crystal & case & method & remark & Ga 2p3/2 binding energy (referenced to the vacuum level of the adsorbate-free surface, calibrated to one measured line) [eV] \\
\hline
amorphous InGaZnO4 with 6.9 OH per nm² & surface Ga atom (bonded to 4 O, and to N of the adsorbate; 1.1 Å below the adsorbate-free surface's top heavy atom) beside the adsorbed product of the step O-Ga(NMe2)2* + H2O → O-Ga(NMe2)(OH)* + HNMe2 (earlier: Ga(NMe2)3 monomer binds at O-H and loses NMe2 as HNMe2), coverage 0.86 per nm² & HSE06 ΔSCF on r2SCAN+rVV10 geometries & its lab check passed, but had no case like this; one small patch, and a learned potential made the glass; the surface is metastable, as it has a lower form; its calibration, in a metal, may not carry over; the product may have lower forms & 1122.14 \\
pristine GaN(10$\bar{1}$0) & surface Ga atom (bonded to 3 N, and to Cl of the adsorbate; 0.1 Å below the adsorbate-free surface's top heavy atom; one of 2 alike) beside intact adsorbed ZrCl4, 1.01 nm⁻² coverage & r2SCAN ΔSCF on r2SCAN+rVV10 geometries & its lab check passed, but had no case like this; its calibration, in a metal, may not carry over & 1122.55 \\
pristine GaAs(110) & surface Ga atom (bonded to 3 As, and to F of the adsorbate; 0.3 Å below the adsorbate-free surface's top heavy atom; one of 4 alike) beside reacted SF6 (split into F3S (with no bond to the surface) and 3 × F (on Ga)), 0.74 nm⁻² coverage & HSE06 ΔSCF on r2SCAN+rVV10 geometries & its lab check passed, but had no case like this; its calibration, in a metal, may not carry over; other products may be lower & 1122.24 \\